* Ca2 Hf1 O6 Pb1 (P2_1/c), (010) slab, 11.6 Å thick: r²SCAN electron affinity χ 4.2 eV
* Cr2 O6 Te1, thin film exposing the (001) face, approximately 9 Å thick: LDA electron affinity χ 6.3 eV
* ordered Cd0.5Zn0.5S (P-4m2), (100) slab, 17.7 Å thick: HSE electron affinity χ 3.9 eV
* Pb2 S3 Sn1 (Pmmn), (100) slab, 12.4 Å thick: r²SCAN electron affinity χ 3.4 eV
* Al3 As1 Ga1 N3 (P3m1), (11-20) slab, 8.2 Å thick: GGA-PBEsol electron affinity χ 4.1 eV
* shcherbinaite (V2O5), (100) slab, 5.3 Å thick: HSEsol electron affinity χ 5.5 eV [lab value: V2O5 (Pmmn): electron affinity 6.46 eV]
* Ta2WMoO11 (R3m), sheet, 2 layers: LDA (remark: doubtful) electron affinity χ 6.5 eV
* Hg2 S3 Zn1 (Cmc2_1), (010) slab, 3.5 Å thick: HSE electron affinity χ 3.8 eV
* C1 N2 Na2 (C2/m), (010) slab, 9.9 Å thick: r²SCAN+rVV10 electron affinity χ 1.3 eV
* Ba2 Bi2 Mg1 (Cmc2_1), (110) slab, 19.2 Å thick: GGA-PBEsol electron affinity χ 2.3 eV
* ordered K0.2Na0.8I (Immm), (100) slab, 9.2 Å thick: WC electron affinity χ 2.3 eV
* Br2 Cl4 Cs2 Sn1 (I4/mmm), (100) slab, 11.3 Å thick: HSE electron affinity χ 4.1 eV
* BaHfWN4 (P21/m), (110) surface, 7.9 Å film: mTASK electron affinity χ 0.5 eV
* Be1 Cd4 S1 Se4 (R3m), (11-20) slab, 8.2 Å thick: HSE electron affinity χ 3.9 eV
* Ni3 O6 Tl1 (C2/m), (010) slab, 8.4 Å thick: r²SCAN+rVV10 electron affinity χ 5.4 eV
* O6 Ta2 V1 (P-31m), (11-20) slab, 10.3 Å thick: HSE electron affinity χ 3.8 eV
* Pb2OF2 (P42/nmc), (100) surface, 16.3 Å film: SCAN+rVV10 electron affinity χ 3.3 eV
* La2PtSe (P63/mmc), (11-20) surface, 4.1 Å film: r²SCAN electron affinity χ 3.1 eV
* As1 Cd1 K1 (P4/nmm), (100) slab, 9.0 Å thick: HSE electron affinity χ 2.6 eV
* Ca2 O3 Sr1 (P-3m1), (10-10) slab, 6.0 Å thick: GGA-PBEsol electron affinity χ 1.3 eV
* InP, (100) film, about 14 Å thick, with N for the outermost P: HSE electron affinity χ 4.4 eV
* Rb2 Se5 (C2/m), (010) slab, 17.0 Å thick: HSE electron affinity χ 3.1 eV
* Br1 Cs1 Hg1 I2 (P2_1/m), (010) slab, 10.1 Å thick: GGA-PBEsol electron affinity χ 3.8 eV
* C1 Si7 (I-42m), (100) slab, 5.2 Å thick: GGA-PBEsol electron affinity χ 4.2 eV